r2SCAN predicts that ZnCu₆Ge in P-6m2, hexagonal has a shear elastic modulus of 47.7 GPa, an elastic modulus of 129 GPa, a Poisson ratio of 0.35, a ρ_calc of 8.91 g/cm3, a hydrostatic bulk modulus of 148 GPa and a universal elastic anisotropy index of 0.35.

r2SCAN+rVV10 gives Y4Te3Se in R-3m a CIE 1976 lightness of 63, an a* coordinate in CIELAB color space of 15, a b* value of 31 and a C* of 35.

r2SCAN gives Sn₂GaPd₄Ca in R-3m, rhombohedral a shear elastic modulus of 25.2 GPa, an elastic modulus of 68.0 GPa, a Poisson ratio of 0.35, a ρ_calc of 8.46 g/cm3, a hydrostatic bulk modulus of 60.2 GPa and a universal elastic anisotropy index of 1.0.

r2SCAN+rVV10 predicts that SnN₇H₁₆Se₃ in P-1, triclinic has a calculated band gap of 2.06 eV.

r2SCAN predicts that CoY₄ in Fdd2, orthorhombic has a density of electronic states at ε_F of 0.93 per eV per atom.

r2SCAN+U shifted to the HSE06 gap gives MoPbCsF₆ in Imma, orthorhombic a static index of refraction (electronic only) of 1.65, a high-frequency dielectric constant ε_∞ of 2.71, a refractive index at a wavelength of 589 nm of 1.67, an optical anisotropy Δn in the long-wavelength limit of 0.030, a birefringence at 589 nm of 0.035 and a reciprocal dispersive power of 34.

r2SCAN predicts that RuV₆Ge in Pm-3, cubic has an imaginary part of the interband dielectric function at 0.5 eV of 118, an imaginary part of the interband dielectric function at 0.75 eV of 71, an imaginary part of the interband dielectric function at 1 eV of 64, an imaginary part of the interband dielectric function at 1.25 eV of 62, an imaginary part of the interband dielectric function at 1.5 eV of 48 and an imaginary part of the interband dielectric function at 2 eV of 29.

r2SCAN predicts that Cu₂La₃Si₃ in Cmcm, orthorhombic has an average interband ε₂ between 800 and 2500 nm of 26.

r2SCAN+SOC predicts that Fe₈Ba₆S₁₅ in I4/m, tetragonal has a magnetocrystalline anisotropy constant of -0.57 MJ/m³ and a MCA energy of -0.30 meV per magnetic atom.

r2SCAN+rVV10 predicts that SrErInCl6 in P-31c has a V/N of 31.8 Å³ per atom.

r2SCAN+rVV10 predicts that the 119Sn Mössbauer spectrum of CaSnS2F in P4/nmm has a Sn isomer shift relative to CaSnO₃ or SnO₂ of 2.41 mm/s, a quadrupolar splitting for Sn of 1.39 mm/s, a principal EFG component V_zz at the Sn site of -16.7 ×10²¹ V/m² and a tin electric field gradient (EFG) asymmetry parameter of 0.00.

r2SCAN gives Al₂Ag₃Y in Cmcm, orthorhombic an average net Bader charge per Y atom of 1.69 e, an average net Bader charge per Ag atom of -1.24 e and an average net Bader charge per Al atom of 1.02 e.

r2SCAN+U predicts that Ag4FeF8 in C2/m has an Ag-4d N(E_F) per eV per Ag atom of 0.44, a Fe-3d N(E_F) per eV per Fe atom of 0.004 and a F-2p N(E_F) per eV per F atom of 0.10.

r2SCAN predicts that PtPd₂Ba₂ in Immm, orthorhombic has a calculated band gap with SOC of 0.00 eV.

r2SCAN gives SrMgIn2Al in I-4m2 an unscreened Drude plasma frequency ħω_p of 4.22 eV, a lowest bare plasma energy over all polarisations of 2.75 eV, a lowest plasmon energy of 11.45 eV, an α_s (opaque sample) of 42 %, a luminous transmittance T_lum for a 10 nm thin film of 17 % and a hyperbolic bandwidth of 0.37 eV.

r2SCAN predicts that Sc₆AsP₂S₃ in C2/m, monoclinic has an electron occupation of the 3d subshell per scandium atom of 1.9, a barycentre of the filled part of the Sc 3d band referenced to the Fermi energy of -3.50 eV, an electron occupation of the 4s subshell per arsenic atom of 1.6, a barycentre of the filled part of the As 4s band referenced to the Fermi energy of -11.64 eV, an electron occupation of the 4p subshell per arsenic atom of 4.1 and a barycentre of the filled part of the As 4p band referenced to the Fermi energy of -3.40 eV.